DFT results

With v2-sregTM, we obtain for Sr2PdAu5Ga2 (P4mm) a R(589 nm) of 68.80 %, a real part of the complex refractive index at 589 nm of 1.767, a 589 nm extinction coefficient of 3.873, a real part of the complex refractive index at 193 nm of 1.223 and a 193 nm extinction coefficient of 1.514.
With GGA-PBEsol, we obtain for CsTcF6 (R-3m) a R(589 nm) of 8.054 %, a real part of the complex refractive index at 589 nm of 1.792, a 589 nm extinction coefficient of 0.001, a real part of the complex refractive index at 193 nm of 1.544 and a 193 nm extinction coefficient of 0.014.
With r²SCAN, we obtain for Sn2SeTe (I41/amd) a R(589 nm) of 69.12 %, a real part of the complex refractive index at 589 nm of 4.318, a real part of the complex refractive index at 193 nm of 1.292 and a 193 nm extinction coefficient of 1.446.
With SCAN, we obtain for Sr4SnS5 (I4/m) (remark: doubtful) a R(589 nm) of 24.71 %, a real part of the complex refractive index at 589 nm of 1.326 and a 589 nm extinction coefficient of 1.278.
Calculations on SrIrO3 (P6_3mc) with r²SCAN yield a R(589 nm) of 11.38 %, a real part of the complex refractive index at 589 nm of 2.017, a 589 nm extinction coefficient of 0.055, a real part of the complex refractive index at 193 nm of 2.033 and a 193 nm extinction coefficient of 1.581.
Calculations on CdHg3S4 (Pm-3m) with GGA-PBEsol yield a R(589 nm) of 35.63 %, a real part of the complex refractive index at 589 nm of 3.880, a real part of the complex refractive index at 193 nm of 1.168 and a 193 nm extinction coefficient of 1.615.
Measurements on Ag (Fm-3m) find a refractive index of 0.06 (at 600 nm, bulk metal). Calculations on body-centered cubic Ag with LDA yield a R(589 nm) of 94.33 %, a real part of the complex refractive index at 589 nm of 0.135, a real part of the complex refractive index at 193 nm of 1.068 and a 193 nm extinction coefficient of 1.193.
Calculations on SnSTe (Pmc2_1) with r²SCAN yield a R(589 nm) of 34.93 %, a real part of the complex refractive index at 589 nm of 3.505, a 589 nm extinction coefficient of 1.119, a real part of the complex refractive index at 193 nm of 1.458 and a 193 nm extinction coefficient of 2.467.
Calculations on TiMoGe4 (Pmn2_1) with r²SCAN yield a R(589 nm) of 47.21 %, a real part of the complex refractive index at 589 nm of 4.483, a 589 nm extinction coefficient of 1.976, a real part of the complex refractive index at 193 nm of 1.513 and a 193 nm extinction coefficient of 3.040.
Calculations on BaCoSe2O8 (C2/m) with GGA-PBEsol (remark: doubtful: the cell isn't fully relaxed) yield a R(589 nm) of 14.26 %, a real part of the complex refractive index at 589 nm of 2.206, a 589 nm extinction coefficient of 0.112, a real part of the complex refractive index at 193 nm of 1.843 and a 193 nm extinction coefficient of 0.508.
With MS2, we obtain for D03 WTa3 (Fm-3m) (remark: doubtful) a R(589 nm) of 49.46 %, a real part of the complex refractive index at 589 nm of 2.933, a 589 nm extinction coefficient of 2.783 and a 193 nm extinction coefficient of 3.643.
Calculations on Ge3NO4F3 (R3) with HSE yield a R(589 nm) of 8.883 %, a real part of the complex refractive index at 589 nm of 1.849, a 589 nm extinction coefficient of 0.000, a real part of the complex refractive index at 193 nm of 1.939 and a 193 nm extinction coefficient of 0.780.
With r²SCAN, we obtain for La2Cu3CdSn4 (P-4m2) a R(589 nm) of 56.05 %, a real part of the complex refractive index at 589 nm of 3.331, a 589 nm extinction coefficient of 3.399, a real part of the complex refractive index at 193 nm of 1.084 and a 193 nm extinction coefficient of 2.205.
With LAK, we obtain for Ba4IrS6 (R-3c) a R(589 nm) of 19.07 %, a real part of the complex refractive index at 589 nm of 2.549, a 589 nm extinction coefficient of 0.046, a real part of the complex refractive index at 193 nm of 2.046 and a 193 nm extinction coefficient of 1.437.
In the lab, AlN (P63mc) shows a refractive index of 2.25 (wurtzite, at 400 nm). Calculations on AlN with HSE06+BSE yield a R(589 nm) of 12.94 % and a real part of the complex refractive index at 589 nm of 2.123.
With BEEF-vdW, we obtain for Ag4TeSe3S2 (Cm) a R(589 nm) of 48.07 %, a real part of the complex refractive index at 589 nm of 2.981, a 589 nm extinction coefficient of 2.667, a real part of the complex refractive index at 193 nm of 1.187 and a 193 nm extinction coefficient of 1.487.
With GGA-PBEsol, we obtain for Ti3MoGe8 (Pm) a R(589 nm) of 48.13 %, a real part of the complex refractive index at 589 nm of 4.118, a 589 nm extinction coefficient of 2.358, a real part of the complex refractive index at 193 nm of 1.246 and a 193 nm extinction coefficient of 2.953.
With r²SCAN, we obtain for Ge3Si3C2 (Pm) a R(589 nm) of 36.98 %, a real part of the complex refractive index at 589 nm of 4.013, a 589 nm extinction coefficient of 0.584, a real part of the complex refractive index at 193 nm of 1.521 and a 193 nm extinction coefficient of 2.891.
With SCAN, we obtain for a neutral Ta_In center in InTaO4 (I4_1md) (24-atom simulation cell) (remark: doubtful: the moment doesn't fit the electron count, so bands are partly filled on this k-mesh) a R(589 nm) of 9.746 %, a real part of the complex refractive index at 589 nm of 1.904, a 589 nm extinction coefficient of 0.070, a real part of the complex refractive index at 193 nm of 1.962 and a 193 nm extinction coefficient of 1.479.
Calculations on YCu4Ga2 (I4/mmm) with r²SCAN (remark: doubtful) yield a R(589 nm) of 52.87 % and a real part of the complex refractive index at 589 nm of 3.391.
With rev-vdW-DF2, we obtain for Se4TeO (C2) a R(589 nm) of 48.23 %, a 589 nm extinction coefficient of 2.060, a real part of the complex refractive index at 193 nm of 1.502 and a 193 nm extinction coefficient of 1.252.
With GGA-PBEsol, we obtain for Mg2HfZrRh2Ga2 (P-4m2) (remark: doubtful: the k-mesh, or the interpolation on it, may be too coarse) a R(589 nm) of 46.19 %, a real part of the complex refractive index at 589 nm of 3.292 and a 589 nm extinction coefficient of 2.459.
With SOGGA, we obtain for LiCu2AgCl4 (I-4) a R(589 nm) of 13.19 %, a real part of the complex refractive index at 589 nm of 2.129, a 589 nm extinction coefficient of 0.140, a real part of the complex refractive index at 193 nm of 2.244 and a 193 nm extinction coefficient of 0.816.
Calculations on Pb2BaBN3 (P4/mmm) with GGA-PBEsol yield a R(589 nm) of 36.55 %, a real part of the complex refractive index at 589 nm of 3.642, a 589 nm extinction coefficient of 1.188, a real part of the complex refractive index at 193 nm of 1.430 and a 193 nm extinction coefficient of 1.411.